crystal	space group	theory	result
C6H6BrCuNO4	P21/c	r2SCAN+rVV10	hole mass within layers 15 m_e; hole density of states mass 5.4 m_e; effective density of valence states at 300 K 3.2e+20 per cm³; distance to the next valence band of its spin 0.00 eV; distance to the valence top of the other spin 0.20 eV
Y2Pd4ZnSi3	P-4m2	r2SCAN	colour CIELAB (L*) 76; colour CIELAB (a*) -1; colour CIELAB (b*) 10; colour CIELAB (C*) 10
MgZnAl	Imma, No. 74	r2SCAN	nearest neighbours (Zn–Zn) 2.60 Å; nearest neighbours (Zn–Al) 2.63 Å; nearest neighbours (Mg–Zn) 3.02 Å
V2MoMn3	P4/mmm	r2SCAN	nearest neighbours (V–Mn) 2.57 Å; nearest neighbours (Mo–Mn) 2.64 Å
β-Be3N2	-	r2SCAN	mean Bader basin volume (Be) 1.4 Å³; mean Bader basin volume (N) 14.8 Å³
VFeZn	P3m1, No. 156	r2SCAN	absorption of a small sphere in water (400 to 700 nm) 12 μm²/μm³; absorption of a small sphere in water (700 to 1350 nm) 4.5 μm²/μm³
TlNbCl6	C2/c, No. 15	r2SCAN+rVV10	nearest neighbours (Nb–Cl) 2.36 Å; nearest neighbours (Tl–Cl) 3.43 Å
K3Hg4	Immm, No. 71	r2SCAN	permittivity at 633 nm (ε1) -0.44; permittivity at 633 nm (ε2) 1.9
CaY5Al4	P4/mmm, No. 123	r2SCAN	volume 26.3 Å³ per atom
C13H8N2OTe	C2, No. 5	HSE06	calculated band gap 1.98 eV
K2LiVSe4	Fddd, No. 70	r2SCAN+rVV10	electron effective mass 2.00 electron masses
YInO3	P6_3/mmc, No. 194	r2SCAN	gap slope with pressure 26.9 meV/GPa; calculated gap slope with log volume -4.26 eV; hydrostatic bulk modulus 158 GPa